DFT results

crystal & symmetry & functional & Debye temperature (elastic) [K] \\
\hline
Sc3SnTe2 & Immm & GGA-PBEsol & 292.5 \\